Calculated properties

IrRhCoCu (space group No. 156), Mn$_{\mathrm{Co}}$, 1 of 9 replaced / MACE-MPA-0 (machine-learned potential) / substitution energy -0.55 eV
LaY$_{2}$In$_{9}$ (space group No. 123), Ta$_{\mathrm{Y}}$, 1 of 4 replaced / HSE12 / density of states within about 0.4 eV of the Fermi level 0.370 states/eV per atom
Ta$_{3}$GaC (space group No. 63), Hf$_{\mathrm{Ta}}$ (15-fold site), 1 of 18 replaced / HISS / density of states within about 0.4 eV of the Fermi level 0.284 states/eV per atom
W2S3Se (space group P2/m) / GFN1-xTB (tight binding) (remark: doubtful: it relaxed to a cell whose proportions differ from the given one's by over 8%) / volume 17.5 Å³/atom
Fe$_{3}$CoPd$_{2}$Ni$_{6}$ (space group No. 6), Cu$_{\mathrm{Fe}}$ (next to 9 Ni and 3 Pd), 1 of 6 replaced / DFT (LDA) / density of states within about 0.4 eV of the Fermi level 0.919 states/eV per atom / spin polarisation near the Fermi level -50.84 % / net spin moment of the cell 25.77 μB / largest spin moment on one atom 2.908 μB
MoIr$_{2}$Co (space group No. 139), neutral Ir$_{\mathrm{Mo}}$, supercell of 32 atoms / DFT (r2SCAN) / density of states within about 0.4 eV of the Fermi level 0.713 states/eV per atom / spin polarisation near the Fermi level -17.75 % / net spin moment of the cell 15.73 μB / largest spin moment on one atom 1.907 μB
(10$\bar{1}$0)-oriented Sc$_{2}$Hf$_{3}$N$_{4}$ surface (space group No. 164), thickness t = 8.3 Å / DFT-PBEsol / surface energy 2.90 J/m2
Au$_{9}$Sn (space group No. 12) / hybrid DFT (HSE06) (remark: doubtful: it includes the strain energy of another functional's geometry) / formation energy -0.01 eV/atom
Ba$_{4}$Sr$_{5}$Ir (space group No. 139), neutral Vac$_{\mathrm{Ba}}$, supercell of 30 atoms / hybrid DFT (HSE06) / density of states within about 0.4 eV of the Fermi level 0.922 states/eV per atom
CdZnTe$_{2}$ (space group No. 156), vanadium substituting for Zn, 1 of 9 replaced / hybrid DFT (HSE06) (remark: doubtful) / theoretical widest gap near the Fermi level 1.118 eV
K2ZrF6 (space group C2/c), O substituting for F (5-fold site), 1 in 24 / hybrid DFT (HSE06) / theoretical widest gap near the Fermi level 3.950 eV / theoretical gap between filled and empty levels 3.950 eV / net spin moment of the cell 1 μB / largest spin moment on one atom 0.859 μB
Rb4Zn2PbSn (space group Amm2), neutral Rb vacancy (site 1 of 2), 32-atom cell, from the pure elements / MACE-MPA-0 (machine-learned potential) / formation energy 0.52 eV
LaPt$_{3}$Al$_{2}$ (space group No. 191), neutral Al$_{\mathrm{i}}$, 36-atom supercell, referenced to the pure elements / DFT (r2SCAN) (remark: doubtful) / formation energy 1.81 eV
Pd$_{2}$GeO$_{6}$, neutral Vac$_{\mathrm{O}}$ (next to 2 Ge and 1 Pd) in a sheet, 27-atom supercell, referenced to the pure elements / DFT (r2SCAN) / formation energy 2.48 eV
RhCo$_{3}$N (space group No. 221), C$_{\mathrm{N}}$, 1 of 8 replaced / DFT (r2SCAN) / lattice constant a 3.766 Å / mean distance from the doped site to its 6 nearest neighbours 1.877 Å / change in volume per atom 0.307 %
(110)-oriented PdCu$_{2}$Al surface (space group No. 216), thickness t = 8.3 Å / DFT-PBEsol (remark: doubtful) / density of states within about 0.2 eV of the Fermi level 0.295 states/eV per atom
Tl$_{2}$SeI$_{4}$ (space group No. 139) / DFT (r2SCAN) / hole mass (harmonic mean over directions) 0.854 m_e
(001)-oriented CoAsTe surface (space group No. 198), thickness t = 11.8 Å / hybrid DFT (HSE06) / mean distance to the nearest neighbour 2.393 Å / distance between the film's outermost nuclei 10.51 Å / shortest distance between two atoms 2.276 Å
ThPd2Ge2 (space group I4/mmm), (100) surface, 4.3 Å film / MACE-MPA-0 (machine-learned potential) / surface energy 1.22 J/m2
CoPt2 (space group I4/mmm), (100) surface, 6.7 Å film / vdW-DF-cx (remark: doubtful: it includes the strain energy of another functional's geometry) / surface energy 2.83 J/m2
Rb$_{2}$NaMnH$_{6}$ (space group No. 164), neutral Vac$_{\mathrm{Rb}}$, supercell of 60 atoms / DFT-PBEsol / net spin moment of the cell 13 μB
SnC (tin monocarbide) (space group No. 12) / DFT (r2SCAN) / density 6.463 g/cm³ / mean distance to the nearest neighbour 1.856 Å / lattice constant a 10.29 Å / lattice constant b 3.500 Å / lattice constant c 7.563 Å / β of the conventional cell 99.52 °
LiNi$_{2}$IO$_{6}$ (space group No. 146), neutral Vac$_{\mathrm{I}}$, 40-atom supercell, referenced to the pure elements / DFT-PBEsol (remark: doubtful) / formation energy 3.44 eV
Nb$_{4}$InB$_{2}$P (space group No. 187) / SG4 (remark: doubtful: it includes the strain energy of another functional's geometry) / formation energy -0.70 eV/atom
(100)-oriented BaIrSnGe surface (space group No. 129), thickness t = 8.4 Å / DFT-PBEsol / work function 2.98 eV
(10$\bar{1}$0)-oriented BaThSb$_{2}$ surface (space group No. 166), thickness t = 9.3 Å / DFT-PBEsol (remark: doubtful: the cells may differ in a second way, such as a distortion that only some of them made, so their differences needn't come from the stated change) / work function 3.27 eV
(001)-oriented MnPd$_{10}$ surface (space group No. 12), thickness t = 17.7 Å / GAM / net magnetic moment 0.43 μB/atom
InAg$_{17}$Te$_{12}$ (space group No. 5) / DFT (r2SCAN) / density of states within about 0.4 eV of the Fermi level 0.412 states/eV per atom
Zr$_{2}$Ta$_{3}$Ge$_{4}$ (space group No. 14), Sc$_{\mathrm{Ta}}$ (14-fold site), 1 of 12 replaced / hybrid DFT (HSE06) / density of states within about 0.4 eV of the Fermi level 0.245 states/eV per atom
(100)-oriented RuCo$_{2}$Ni$_{3}$Al$_{6}$ surface (space group No. 10), thickness t = 12.1 Å / hybrid DFT (HSE06) / density of states within about 0.2 eV of the Fermi level 0.215 states/eV per atom / spin polarisation near the Fermi level 10.13 % / largest spin moment on one atom 1.712 μB
IrSnS$_{4}$ (space group No. 12), freestanding sheet, 4-layer-thick film / HSE06+D3(BJ) / density of states within about 0.2 eV of the Fermi level 0.452 states/eV per atom
MnFeCoPt (space group No. 99), Ni$_{\mathrm{Mn}}$ (next to 1 Co, 8 Fe and 5 Mn), with 8.33% nickel / DFT-PBEsol / lattice constant a 2.732 Å / lattice constant c 19.51 Å / mean distance from the doped site to its 14 nearest neighbours 2.575 Å / change in volume per atom 0.141 %